[PET-OMat-S (machine-learned potential)] Ni2MgSi3 (space group I4/mmm, tetragonal): G_Hill = 29.28 GPa, Young's modulus E in the Hill approximation = 80.92 GPa, elastic tensor component C11 = 156.3 GPa, elastic tensor component C12 = 59.12 GPa, elastic tensor component C13 = 112.5 GPa, elastic tensor component C33 = 209.8 GPa
[PET-MAD-S 1.6 (machine-learned potential)] AlTiPt6 (space group P4/mmm): G_Hill = 94.49 GPa, Young's modulus E in the Hill approximation = 244.4 GPa, elastic tensor component C11 = 305.3 GPa, elastic tensor component C12 = 141.3 GPa, elastic tensor component C13 = 144.3 GPa, elastic tensor component C33 = 303.5 GPa
[PET-OMat-S (machine-learned potential)] Cr5W2 (space group I4/mmm): G_Hill = 106.8 GPa, Young's modulus E in the Hill approximation = 274.5 GPa, elastic tensor component C11 = 388.1 GPa, elastic tensor component C12 = 102.6 GPa, elastic tensor component C13 = 134.4 GPa, elastic tensor component C33 = 400.1 GPa
[PET-OMat-S (machine-learned potential)] Bi2ZrTi3P2 (space group P-3m1, trigonal), P3m1 chemical order, 4% hetero-pairs: G_Hill = 53.13 GPa, Young's modulus E in the Hill approximation = 135.7 GPa, largest normal-mode wavenumber at the simulation cell's Brillouin-zone center = 395.5 cm⁻¹, Poisson's ratio (Voigt–Reuss–Hill average) = 0.277, aggregate compressional wave velocity VP = 4.795 km/s, shear sound speed (polycrystalline) = 2.663 km/s
[SevenNet-l3i5 (machine-learned potential)] Mg2SbN3 (space group C2/c): G_Hill = 58.00 GPa, Young's modulus E in the Hill approximation = 151.2 GPa, Poisson's ratio (Voigt–Reuss–Hill average) = 0.304, aggregate compressional wave velocity VP = 6.784 km/s, shear sound speed (polycrystalline) = 3.603 km/s, ΘD (elastic) = 507.8 K
[SevenNet-l3i5 (machine-learned potential)] Li3AcSb2 (space group P-3m1), on the lattice of Li3AcBi2: G_Hill = 13.39 GPa, Young's modulus E in the Hill approximation = 34.74 GPa, elastic tensor component C11 = 48.78 GPa, elastic tensor component C12 = 16.84 GPa, elastic tensor component C13 = 18.28 GPa, elastic tensor component C33 = 52.82 GPa
[PET-OMat-S (machine-learned potential)] Sc3GeN (space group Pm-3m, cubic): G_Hill = 69.22 GPa, Young's modulus E in the Hill approximation = 170.8 GPa, elastic tensor component C11 = 226.3 GPa, elastic tensor component C12 = 47.33 GPa, elastic tensor component C44 = 58.23 GPa, Poisson's ratio (Voigt–Reuss–Hill average) = 0.234
[SevenNet-l3i5 (machine-learned potential)] Al3CoTi2 (space group R-3m, rhombohedral): G_Hill = 68.38 GPa, Young's modulus E in the Hill approximation = 174.6 GPa, elastic tensor component C11 = 222.0 GPa, elastic tensor component C12 = 87.42 GPa, elastic tensor component C13 = 82.26 GPa, elastic tensor component C33 = 225.2 GPa